formula & symmetry & system & theory & remark & energy of H2's fragments side by side in RPBE [eV] \\
\hline
tetragonal Sc-In compound ScIn & P4/mmm & (110)-oriented surface & RPBE & on (110), next to In and Sc & 0.27 \\
tetragonal BaCo$_2$P$_2$ (barium cobalt phosphide) & I4/mmm & (112)-oriented surface & RPBE & on (112), next to Ba, Co and P & -0.14 \\
orthorhombic MgCuAs (magnesium copper arsenide) & Pnma & (410)-oriented surface & RPBE & on (410), next to As and Cu & 0.64 \\
orthorhombic MoMn$_2$B$_4$ (molybdenum manganese boride) & Immm & (112)-oriented surface & RPBE & on (112), next to B, Mn and Mo & -0.14 \\
Co$_2$Ge$_2$Ho & I4/mmm, #139 & (001) facet & RPBE & on the Ho side of (001), next to Ho & -0.22 \\
orthorhombic NiPdSi$_2$ (nickel palladium silicide) & Pmc2$_1$ & (110)-oriented surface & RPBE & on (110), next to Si & -0.98 \\
TaAuBe & Cmcm & (010) surface & RPBE & on (010), next to Au and Ta & -0.04 \\
rhombohedral LuCuO$_2$ (lutetium copper oxide) & R-3m & (01-12)-oriented surface & RPBE & on (01−12), next to Cu, Lu and O & 0.53 \\
tetragonal Ba-Pd-Tl compound BaPdTl$_3$ & I4mm & (112)-oriented surface & RPBE & on the Tl side of (112), next to Ba, Pd and Tl & 0.34 \\
hexagonal Zr-Pb-Sn compound Zr$_5$Pb$_3$Sn & P6$_3$/mcm & (10-10)-oriented surface & RPBE & on (10−10), next to Zr & -1.11 \\
orthorhombic triiron boride & Pnma & (011)-oriented surface & RPBE & on (011), next to Fe & -1.12 \\
HfPtZn2 & Cmcm & (010) surface & RPBE & on (010), next to Hf and Zn & 0.10 \\
orthorhombic Sc-In compound ScIn$_2$ & Cmmm & (131)-oriented surface & RPBE & on (131), next to In and Sc & -0.32 \\
tetragonal Ti-Mn-Al compound Ti$_2$Mn$_4$Al$_3$ & I4/mmm & (001)-oriented surface & RPBE & on (001), next to Al and Mn & -0.11 \\
tetragonal LaNi$_2$P$_2$ (lanthanum nickel phosphide) & I4/mmm & (103)-oriented surface & RPBE & on (103), next to La, Ni and P & 0.60 \\
monoclinic Cu$_3$O$_2$(BO$_3$) & P2$_1$/c & (100)-oriented surface & RPBE & on (100), next to Cu and O & -1.38 \\
PdPt2Sb2 & R-3m & (10-14) surface & RPBE & on (10−14), next to Pt & 0.00 \\
Fe2Co3Al & P-3m1 & (10-12) surface & RPBE & on (10−12), next to Co and Fe & -1.01 \\